Calculated properties

Compound; Space group; Case; Functional; Remark; Result; measured
TiSn3S2Se6; Cm; -; HSE06+D3; -; volume 25.0 A^3/atom; -
InAlNSb; P3m1; neutral In vacancy, 36-atom cell, from the pure elements; DFT-r2SCAN; -; E_f 1.08 eV; -
Ga2Al5P4As3; P1; neutral Al vacancy (site 5 of 5), 28-atom cell; DFT-r2SCAN; doubtful: the moment doesn't fit the electron count, so bands are partly filled on this k-mesh; "total magnetization of the cell 1.684 μB; maximum site-projected spin moment 0.290 μB"; -
YCsSe2; R-3m; -; DFT-PBEsol; -; compression modulus 39 GPa; -
C15 TiCr2; -; vanadium-for-titanium substitution, 1 in every 8 substituted; DFT-r2SCAN; -; "unit-cell parameter a 6.803 Å; mean dopant–neighbour distance over the 16 closest atoms 2.841 Å; ΔV/V (per-atom volumes) -0.877 %"; -
CaAlSiN3; P21; -; DFT-PBEsol; -; "hole effective mass (harmonic mean over directions) 1.814 m₀; G_Hill 92.58 GPa; E_Hill 236.1 GPa; νH 0.275; polycrystalline P-wave velocity 9.584 km s⁻¹"; -
In4N2PAs; Cm; -; DFT-PBEsol; -; volume 20.6 A^3/atom; -
Au4InGa2; -; (10-11)-oriented slab, roughly 11 angstroms thick, using the ordered phase's crystallographic axes, outermost gallium atoms replaced by silicon; DFT-PBEsol; -; "average nearest-neighbor distance ⟨dNN⟩ 2.565 Å; thickness between the outermost atoms 8.949 Å; nearest-neighbour distance from a substitution site to the rest of the slab 2.424 Å"; -
AlGaN2; P3m1; neutral N vacancy (next to 1 Al and 3 Ga), 32-atom cell; DFT-r2SCAN; -; "avg. 1NN radial relaxation around the defect (+ outward, − inward) -0.062 Å; largest displacement of a host atom 0.087 Å"; -
ordered Sn0.5Ge3.5C; I-4m2; Ge_{C} (q = 0), supercell size: 50 atoms, reference: pure elements; DFT (LDA); doubtful: it includes the strain energy of another functional's geometry; E_f -3.50 eV; -
Ti5Si3; P63/mcm; Pt substituting for Si, 1 in 12; AM05; doubtful: it includes the strain energy of another functional's geometry; ΔE_sub 0.80 eV; -
WTi2VO8; Cmmm; W_{Ti} (q = 0), supercell size: 24 atoms, reference: pure elements; DFT-r2SCAN; "not the ground state; doubtful"; E_f 4.26 eV; -
MgHg2Zn2Te5; Imm2; -; DFT-PBEsol; -; volume 31.5 A^3/atom; -
Cd5ZnS2Se4; P31m; (10-10) surface, 18.9 Å film; DFT-HSE06; -; ionization energy 6.36 eV; -
ordered Ga3.5Al0.5N3P; Cm; Va_{N} (q = 0) (site 2 of 6), supercell size: 32 atoms, reference: pure elements; PET-OMat-S (machine-learned potential); -; E_f 3.41 eV; -
ordered Hf0.4Zr0.4Ti0.2N(110) surface; I4mm; 9.0 Å slab; vdW-DF-cx; -; work function 2.11 eV; -
CaBiS2Cl; C2/m; -; MACE-MPA-0 (machine-learned potential); -; compression modulus 24 GPa; -
Hf4PdGa; P4/mcc; In_{Pd}, 1 in every 4 substituted; DFT-r2SCAN; -; ΔE_sub 1.30 eV; -
ZnTe; Pmmn; -; PET-OMAD-S (machine-learned potential); -; E_f -0.31 eV per atom; ZnTe (F-43m): formation enthalpy = -30 kcal/mol, or -0.65 eV/atom (298 K)
InBiTe(010) surface; Pnma; 8.9 Å slab; HISS; -; conduction band minimum below the vacuum level 4.35 eV; -
Na3Ba3As2Bi; P-62m; (10-10) surface, 7.1 Å film; DFT-PBEsol; -; calculated minimum direct energy gap 0.204 eV; -
Li2CdSiSe4; I-42m; -; DFT (LDA); -; "G_Hill 15.63 GPa; E_Hill 41.82 GPa; c11 63.96 GPa; c12 43.75 GPa; c13 33.22 GPa; c33 48.15 GPa"; -
YbFe2Ge2; I4/mmm; (100) surface, 3.9 Å film; HISS; -; "electronic density of states near the Fermi level (within about 0.2 eV) 0.397 states/eV per atom; near-EF spin polarization 32.07 %"; -
BaTiPt; P4/nmm; Au_{Pt}, 1 in every 8 substituted; DFT-r2SCAN; -; ΔE_sub 1.09 eV; -